| Compound | Space group | Case | Theory | Result |
|---|---|---|---|---|
| Ga2Al3P2N3 | R3m | - | DFT-LDA | density of states within about 0.2 eV of the Fermi level 0.074 states/eV per atom |
| ZrCu2Ga | Fm-3m | -2.25% [111] uniaxial strain | HISS+SOC | density of states within about 0.2 eV of the Fermi level 0.225 states/eV per atom; mean Fermi velocity 9.736 10⁵ m/s; energy relative to the unstrained cell 4.675 meV/atom; uniaxial stress, positive in tension -4.816 GPa |
| Y3Zn2Ga | P4/mmm | - | DFT (PBEsol) | density of states within about 0.2 eV of the Fermi level 0.890 states/eV per atom; shear modulus (Hill average) 37.60 GPa; Young's modulus (Hill average) 95.54 GPa; elastic constant C11 98.68 GPa; elastic constant C12 51.12 GPa; elastic constant C13 56.31 GPa |
| CSi2 | C2/m | - | DFT (PBEsol) | density of states within about 0.2 eV of the Fermi level 0.217 states/eV per atom |
| MnIrCoGe | F-43m | - | DFT (PBEsol) | density of states within about 0.2 eV of the Fermi level 0.270 states/eV per atom; mean Fermi velocity 5.649 10⁵ m/s; spin polarisation near the Fermi level 97.14 %; shear modulus (Hill average) 74.14 GPa; Young's modulus (Hill average) 201.3 GPa; elastic constant C11 290.4 GPa |
| Hf4AlSnC2 | P-6m2 | - | HSE06 hybrid DFT | density of states within about 0.2 eV of the Fermi level 0.258 states/eV per atom |
| ZnLa2N2 | I4/mmm | on the lattice of MgLa2N2 | r²SCAN+D3(BJ) | density of states within about 0.2 eV of the Fermi level 0.278 states/eV per atom |
| PdGeSe4 | P2/m | - | r²SCAN+rVV10 | density of states within about 0.2 eV of the Fermi level 0.127 states/eV per atom |